Calculated properties

* intermediate in the aqueous cleavage of the Ge-O bond of Ge(GeH3)(OH)2-OGeH3 (a cluster model of germanium's native oxide) by HCl, 3 further explicit waters, etchant at 1 mol/L, its parts already together, associative path; at this point: adduct: ωB97M-V/SMD//B3LYP-D4 Ge-O Wiberg bond order (bond to the leaving group) 0.42, partial charge on the central Ge from IAO population analysis 1.22 e, leaving-oxygen IAO charge -0.79 e, Wiberg bond index (WBI) for the new Ge-Cl bond 0.48